Compound	Space group	Functional	Remark	Result
C20H17ClN2O4	P1, No. 1	DFT-LDA	doubtful	directionally averaged hole effective mass (harmonic mean) 4.730 m0
wurtzite MnSe	-	SCAN	not the ground state	directionally averaged hole effective mass (harmonic mean) 0.238 m0; maximum local spin moment 4.408 μ_B
SnIn2SrO6	R-3, No. 148	r2SCAN+rVV10	doubtful	directionally averaged hole effective mass (harmonic mean) 2.292 m0
PbHgSSe	P2/m, No. 10	GGA-PBEsol	-	directionally averaged hole effective mass (harmonic mean) 0.665 m0
InScS2	P6_3/mmc, No. 194	r²SCAN	-	directionally averaged hole effective mass (harmonic mean) 0.298 m0
Sr2TeBr2	R-3m, No. 166	rev-vdW-DF2	-	directionally averaged hole effective mass (harmonic mean) 0.685 m0; arithmetic mean of the Voigt and Reuss shear moduli 9.77 GPa; Young's modulus (Voigt–Reuss–Hill average) 24.82 GPa; elastic tensor component C11 43.43 GPa; elastic tensor component C12 12.32 GPa
CsSb	P21/c	GGA-PBEsol	-	directionally averaged hole effective mass (harmonic mean) 0.478 m0
C6H9GaF3NO	P21/c	HSE06+D3(BJ)	doubtful	directionally averaged hole effective mass (harmonic mean) 4.262 m0